Calculated properties

According to DFT-r2SCAN, an asymmetric 28-degree grain boundary with boundary planes (5̄ 5 6̄) and (1̄ 1 4̄) in theta-phase CuAl₂ (remark: not checked against measurements; sensitive to the k-points) has a grain boundary energy of 0.34 J/m^2.

According to DFT-r2SCAN, the Σ7 (21-30) twin boundary in WC-type TaN (remark: not checked against measurements; may include another fault beside the boundary; a lower structure may exist) has a grain boundary energy of 2.008 J/m^2 and an excess volume divided by interface area, δV of 0.55 angstrom.

At the DFT-r2SCAN level, the Σ29 (520)[001] symmetric tilt grain boundary in bcc W (remark: this method missed its lab check) shows a grain boundary energy of 2.83 J/m^2 and an excess volume divided by interface area, δV of 0.35 angstrom.

According to DFT-r2SCAN, the Σ3 (441)/(225)[1-10] asymmetric tilt grain boundary in fcc Al (remark: this method missed its lab check) has a grain boundary energy of 0.287 J/m^2 and an excess volume divided by interface area, δV of 0.21 angstrom.

At the DFT-HSE06 level, an asymmetric Σ3 (111̄)/(1̄1̄5) [11̄0] tilt boundary in diamond-cubic carbon (remark: not checked against measurements; a lower structure may exist; the boundary was relaxed in a higher electronic state) shows a grain boundary energy of 3.501 J/m^2.

At the RPBE level, Σ5 (210) symmetric tilt boundary with [001] tilt axis in face-centered cubic gold (remark: the same calculation in r2SCAN missed its lab check) shows a grain boundary energy of 0.324 J/m^2.

According to DFT-PBEsol, Ru (hcp) bicrystal with a (336̄4) symmetric tilt boundary, rotation axis [11̄00] (remark: the same calculation in r2SCAN missed its lab check; a lower structure may exist; may depend on the cell's size) has a grain boundary energy of 2.243 J/m^2.

At the DFT-PBEsol level, the Σ31 (651)[-111] symmetric tilt grain boundary in diamond-cubic Si (remark: not checked against measurements; may depend on the cell's size) shows a grain boundary energy of 0.510 J/m^2.

At the DFT-PBEsol level, the ZrN (B1) Σ3(221̄)/(001)[11̄0] ATGB (remark: not checked against measurements; a lower structure may exist) shows a grain boundary energy of 2.087 J/m^2.

According to RPBE, the Σ11(332)[11̄0] symmetric tilt GB in fcc Ag (remark: the same calculation in r2SCAN missed its lab check) has a grain boundary energy of 0.343 J/m^2.

According to DFT-PBEsol, the (102)[010] STGB in C11b MoSi₂ (remark: not checked against measurements; a lower structure may exist) has a grain boundary energy of 2.128 J/m^2.

At the DFT-PBEsol level, the β-Ga₂O₃ (4̄01)-TB (remark: not checked against measurements) shows a grain boundary energy of 0.891 J/m^2.

At the DFT-r2SCAN level, the Σ5 (210)[001] symmetric tilt grain boundary in bcc Ta (remark: this method missed its lab check; may include another fault beside the boundary; may depend on the cell's size) shows a grain boundary energy of 1.432 J/m^2 and an excess volume divided by interface area, δV of 0.26 angstrom.

At the RPBE level, the Σ3 (55-1)/(117)[1-10] asymmetric tilt grain boundary in fluorite CoSi2 (remark: not checked against measurements; may include another fault beside the boundary; a lower structure may exist; may depend on the cell's size) shows a grain boundary energy of 0.999 J/m^2.

At the DFT-PBEsol level, the Σ21 (111) twist grain boundary in fcc Rh (remark: the same calculation in r2SCAN missed its lab check) shows a grain boundary energy of 0.740 J/m^2.

According to RPBE, the asymmetric 61.9° grain boundary (1 -5 5)/(-7 -1 1) (Σ17) in CsCl-type NiAl (remark: not checked against measurements) has a grain boundary energy of 1 J/m^2.

At the RPBE level, the asymmetric 45.0° tilt grain boundary about [110], (-2 2 7)/(-5 5 3) in CsCl-type RuAl (remark: not checked against measurements; a lower structure may exist) shows a grain boundary energy of 1.61 J/m^2.

According to DFT-PBEsol, the Σ41 (443)[1-10] symmetric tilt grain boundary in bcc Mo (remark: the same calculation in r2SCAN missed its lab check) has a grain boundary energy of 2.064 J/m^2.

At the DFT-r2SCAN level, the (314̄3) TB in hcp-Re (remark: this method missed its lab check) shows a grain boundary energy of 1.615 J/m^2 and an excess volume divided by interface area, δV of 0.21 angstrom.

At the DFT-r2SCAN level, the Σ3 (551̄)/(117) asymmetric tilt boundary about [11̄0] in CsCl-type RhAl (remark: not checked against measurements) shows a grain boundary energy of 1.411 J/m^2 and an excess volume divided by interface area, δV of 0.40 angstrom.

According to DFT-r2SCAN, the Σ7 (111) twist grain boundary in rock-salt MgO (remark: not checked against measurements) has a grain boundary energy of 1.494 J/m^2 and a V_exc/A of 0.20 angstrom.

At the RPBE level, the Σ41 (910)[001] symmetric tilt grain boundary in fcc Cu (remark: the same calculation in r2SCAN missed its lab check; may depend on the cell's size) shows a grain boundary energy of 0.625 J/m^2.

At the DFT-r2SCAN level, the (11-23)[1-100] symmetric tilt grain boundary in hcp Os (remark: this method missed its lab check) shows a grain boundary energy of 2.345 J/m^2 and an excess volume divided by interface area, δV of 0.31 angstrom.

At the DFT-PBEsol level, the FCC Ir symmetric tilt grain boundary (Σ29, tilt axis [112̄], plane (423)) (remark: the same calculation in r2SCAN missed its lab check) shows a grain boundary energy of 1.726 J/m^2.

At the DFT-PBEsol level, the (201)[010] symmetric tilt grain boundary in rutile TiO2 (remark: not checked against measurements; may depend on the cell's size) shows a grain boundary energy of 1.003 J/m^2.

According to DFT-PBEsol, the Σ19 (532)[-111] symmetric tilt grain boundary in L12 Al3Sc (remark: not checked against measurements) has a grain boundary energy of 1.092 J/m^2.

According to RPBE, Zr (hcp) bicrystal with a (303̄1) symmetric tilt boundary, rotation axis [12̄10] (remark: the same calculation in r2SCAN missed its lab check; a lower structure may exist; may depend on the cell's size) has a grain boundary energy of 0.504 J/m^2.

At the DFT-r2SCAN level, the asymmetric (2 1̄ 2)/(1 3 4̄) interface between MnP-type RhSi grains misoriented by 103° (remark: not checked against measurements) shows a grain boundary energy of 1.18 J/m^2.

At the DFT-HSE06 level, an asymmetric Σ3 (221̄)/(001) [11̄0] tilt boundary in diamond-cubic germanium (remark: not checked against measurements) shows a grain boundary energy of 0.556 J/m^2.

At the RPBE level, the Σ17 (530)[001] symmetric tilt grain boundary in C11b WSi2 (remark: not checked against measurements) shows a grain boundary energy of 1.563 J/m^2.

At the RPBE level, the asymmetric 42° grain boundary (1 0 0)/(3 2 0) in δ-Ni2Si (remark: not checked against measurements; may depend on the cell's size) shows a grain boundary energy of 0.86 J/m^2.